DFT results

aqueous conversion of [MoO2(C2O4)(OH)(H2O)]⁻ (distorted octahedral, singlet, ligand bound by 2 carboxyl O) to [MoO2(C2O4)(OH)]⁻ (trigonal bipyramidal, singlet, ligand bound by 2 carboxyl O), balanced by liquid water; ligand, in any protonation state: oxalate by ωB97M-V/SMD//B3LYP-D4 with no outer waters (remark: not checked against measurements) -> ΔG⦵ at 25 °C 1.9 kJ mol⁻¹
the aqueous conversion of [Co(C3H2O4)(H2O)4] (octahedral, quartet, ligand bound by 2 carboxyl O) to [Co(C3H2O4)(H2O)3] (trigonal bipyramidal, quartet, ligand bound by 2 carboxyl O), balanced by liquid water; ligand, in any protonation state: malonate by PBE0-D3(BJ)/SMD//B3LYP-D4 with no outer waters (remark: not checked against measurements) -> ΔG⦵ at 25 °C 5.1 kJ mol⁻¹
aqueous conversion of [CoI(H2O)5]⁺ (octahedral, quartet) to [CoI(H2O)4]⁺ (trigonal bipyramidal, quartet), balanced by liquid water by LC-ωPBE-D3(BJ)/SMD//B3LYP-D4 with no outer waters (remark: not checked against measurements) -> ΔG⦵ at 25 °C 8.9 kJ mol⁻¹
the aqueous conversion of [V(NH3)(H2O)5]³⁺ (octahedral, triplet) to [V(NH3)(H2O)6]³⁺ (capped octahedral, triplet), balanced by liquid water by ωB97M-V/SMD//B3LYP-D4 with no outer waters (remark: not checked against measurements) -> ΔG⦵ at 25 °C 31.5 kJ mol⁻¹
aqueous conversion of [Ru(C6H5O)(H2O)5]²⁺ (octahedral, doublet, ligand bound by 1 phenolic O) to [Ru(C6H6O)(OH)(H2O)4]²⁺ (octahedral, doublet, ligand bound by 1 phenolic OH), balanced by liquid water; ligand, in any protonation state: phenolate by LC-ωPBE-D3(BJ)/SMD//B3LYP-D4 with no outer waters (remark: not checked against measurements) -> ΔG⦵ at 25 °C 30.8 kJ mol⁻¹
aqueous conversion of [Hf(NO3)(OH)(H2O)5]²⁺ (dodecahedral, singlet, ligand bound by 2 O) to [Hf(NO3)(OH)(H2O)4]²⁺ (pentagonal bipyramidal, singlet, ligand bound by 2 O), balanced by liquid water; ligand, in any protonation state: nitrate by r2SCAN-D4/SMD//B3LYP-D4 with no outer waters (remark: not checked against measurements) -> ΔG⦵ at 25 °C -2.2 kJ mol⁻¹
aqueous conversion of [Ca(C2H4NO2)(H2O)5]⁺ (pentagonal bipyramidal, singlet, ligand bound by 2 carboxyl O) to [Ca(C2H4NO2)(H2O)7]⁺ (square antiprismatic, singlet, ligand bound by 1 carboxyl O), balanced by liquid water; ligand, in any protonation state: glycinate by ωB97M-V/SMD//B3LYP-D4 with 12 explicit outer waters and a learned potential's vibrations (remark: not checked against measurements; unsure by about 10 kJ/mol) -> ΔG⦵ at 25 °C 7.0 kJ mol⁻¹
aqueous conversion of [Fe(C5H7O2)(H2O)4]⁺ (octahedral, quintet, ligand bound by 2 carbonyl O) to [Fe(C5H7O2)(H2O)3]⁺ (trigonal bipyramidal, quintet, ligand bound by 2 carbonyl O), balanced by liquid water; ligand, in any protonation state: acetylacetonate by ωB97M-V/SMD//B3LYP-D4 with no outer waters (remark: not checked against measurements) -> ΔG⦵ at 25 °C 14.2 kJ mol⁻¹
the aqueous conversion of [Hf(C6H6O7)(H2O)5]²⁺ (dodecahedral, singlet, ligand bound by 1 alcohol OH and 2 carboxyl O, protonated at carboxyl O and coordinated alcohol O) to [Hf(C6H6O7)(H2O)6]²⁺ (dodecahedral, singlet, ligand bound by 1 alcohol O and 1 carboxyl O, protonated at carboxyl O ×2), balanced by liquid water; ligand, in any protonation state: citrate by r2SCAN-D4/SMD//B3LYP-D4 with no outer waters (remark: not checked against measurements) -> ΔG⦵ at 25 °C 25.5 kJ mol⁻¹
process [ZnF$_{2}$(H$_{2}$O)$_{4}$](aq) → [ZnF$_{2}$(H$_{2}$O)$_{3}$](aq) (octahedral singlet to trigonal bipyramidal singlet), balanced by liquid water by LC-ωPBE-D3(BJ)/SMD//B3LYP-D4 with no outer waters (remark: not checked against measurements) -> ΔG⦵ at 25 °C -11.7 kJ mol⁻¹
the aqueous conversion of [Se(OH)3]⁺ (trigonal pyramidal, singlet) to [Se(OH)3(H2O)]⁺ (seesaw, singlet), balanced by liquid water by ωB97M-V/SMD//B3LYP-D4 with no outer waters (remark: not checked against measurements) -> ΔG⦵ at 25 °C 6.2 kJ mol⁻¹
aqueous conversion of [Hg(NH3)2(H2O)3]²⁺ (trigonal bipyramidal, singlet) to [Hg(NH3)2]²⁺ (linear, singlet), balanced by liquid water by ωB97M-V/SMD//B3LYP-D4 with no outer waters (remark: not checked against measurements) -> ΔG⦵ at 25 °C -3.8 kJ mol⁻¹